- Au-Ag-In-Sn compound Au2Ag4In3Sn in Amm2: HSE (remark: doubtful: it includes the strain energy of another functional's geometry) E_form -0.03 eV/atom
- Ti-Cu-Zn compound Ti3CuZn2 in P4/mmm, point defect Cu(Zn)⁰, 24-atom cell: HISS average DOS within approximately ±0.4 eV of the Fermi level 0.735 states/eV per atom
- Ni5In3Sn2 in Cmcm, (010) surface, 12.7 Å film: GGA-PBEsol (remark: doubtful) average DOS within approximately ±0.2 eV of the Fermi level 0.531 states/eV per atom
- Zr6TiC7 (zirconium titanium carbide) in R-3m: GGA-PBEsol average DOS within approximately ±0.4 eV of the Fermi level 0.167 states/eV per atom
- Ca2Mg3Y in P4/mmm, (110) surface, 5.4 Å film: GGA-PBEsol work function φ 3.24 eV
- Zr-Ag compound ZrAg2 in I4/mmm: GGA-PBEsol E_form -0.10 eV/atom
- wadsleyite (Mg2SiO4), point defect Ga(Si), 1 in 4: HSEsol theoretical largest gap near E_F 4.470 eV, theoretical ε(lowest unoccupied) − ε(highest occupied) 1.583 eV, total magnetic moment per cell 1 μ_B, maximum atom-resolved spin moment 0.659 μ_B; vs lab value: undoped Mg2SiO4 (forsterite, Pnma): band gap = 7.8 eV
- KNa2VO4 in I-42m: vdW-DF-cx (remark: doubtful) hole effective mass (harmonic mean over directions) 3.854 mₑ